Q: What does HSE06 + SOC give for valence-band holes in CaH4O8P2 (P-1) (remark: The holes are so heavy that they may hop rather than move in bands, which the calculation assumes)?
A: The Seebeck coefficient at 300 K (doping 1e+18 per cm³) is 746 μV/K, the Seebeck coefficient at 300 K (doping 1e+19 per cm³) is 548 μV/K, the Seebeck coefficient at 300 K (doping 1e+20 per cm³) is 350 μV/K and the Seebeck coefficient at 300 K (doping 1e+21 per cm³) is 154 μV/K.

Task: estimate the HSE06 + SOC result for In3GaN4 (Cm).
Answer: undoped Seebeck coefficient (best conducting, 600 K) -677 μV/K, undoped Seebeck coefficient (best conducting, 900 K) -494 μV/K, undoped Seebeck coefficient (second, 600 K) -764 μV/K, undoped Seebeck coefficient (second, 900 K) -451 μV/K, undoped Seebeck coefficient (third, 600 K) -729 μV/K and undoped Seebeck coefficient (third, 900 K) -467 μV/K

Q: What does HSE06 give for GaMg2O6Sb (R3)?
A: The electronic permittivity is 3.54, the refractive index is 1.88, the birefringence is 0.001, the reflectance below the gap is 0.094 and the electronic polarisability is 11.4 Å³ per formula unit.

Q: What does HSE06 + SOC give for valence-band holes in B2O6Sr3 (R-3c)?
A: The highest power factor over relaxation time (300 K) is 16 ×10¹⁰ W/(m K² s), the highest power factor over relaxation time (600 K) is 25 ×10¹⁰ W/(m K² s) and the highest power factor over relaxation time (900 K) is 26 ×10¹⁰ W/(m K² s).

Q: What does r2SCAN give for HLiNd2O3 (Immm)?
A: The strongest infrared line is 296 cm-1, the strongest infrared line's intensity is 1244 km/mol, the total infrared intensity is 7417 km/mol and the highest polar longitudinal frequency is 1468 cm-1.

Q: What does r2SCAN give for Ga2MgN4Si (I-42m)?
A: The electron Frohlich coupling is 0.626, the electron polaron binding is 61 meV, the electron polaron mass is 0.31 m_e, the hole Frohlich coupling is 1.29, the hole polaron binding is 126 meV and the hole polaron mass is 1.5 m_e.

Q: What does HSE06 + SOC give for valence-band holes in Ag2F6MgSr (P21/c) (remark: The holes are so heavy that they may hop rather than move in bands, which the calculation assumes)?
A: The Seebeck coefficient at 300 K (doping 1e+18 per cm³) is 785 μV/K, the Seebeck coefficient at 300 K (doping 1e+19 per cm³) is 586 μV/K, the Seebeck coefficient at 300 K (doping 1e+20 per cm³) is 388 μV/K and the Seebeck coefficient at 300 K (doping 1e+21 per cm³) is 193 μV/K.

Q: What does PBEsol on HSE06 bands give for electrons in the conduction band of orthorhombic N5Ta3 (remark: Along at least one direction, the mobility isn't converged; The power factor isn't converged with the carriers' mesh of wavevectors)?
A: The drift mobility at 300 K (a) is 430 cm²/(V s), the drift mobility at 300 K (b) is 28 cm²/(V s) and the drift mobility at 300 K (c) is 110 cm²/(V s).

Q: What does r²SCAN+U give for FeO7SbY2 (Imma)?
A: The formation energy is -2.80 eV/atom.

Q: What does r2SCAN give for AgBO4Si (I-4)?
A: The vibrational free energy (50 K) is 97 meV/atom, the vibrational free energy (100 K) is 95 meV/atom, the vibrational free energy (200 K) is 87 meV/atom, the vibrational free energy (298 K) is 74 meV/atom, the vibrational free energy (600 K) is 3 meV/atom and the vibrational free energy (1000 K) is -142 meV/atom.

Task: estimate the r2SCAN result for HoLiO2 (P21/c).
Answer: strongest infrared line 283 cm-1, strongest infrared line's intensity 611 km/mol, total infrared intensity 2795 km/mol and highest polar longitudinal frequency 708 cm-1

Q: What does r²SCAN+U give for Ge2MgNiO6 (C2/c)?
A: The rms displacement along one axis at 0 K (Mg) is 0.052 Å, the rms displacement along one axis at 0 K (Ni) is 0.039 Å, the rms displacement along one axis at 0 K (Ge) is 0.035 Å and the rms displacement along one axis at 0 K (O) is 0.056 Å.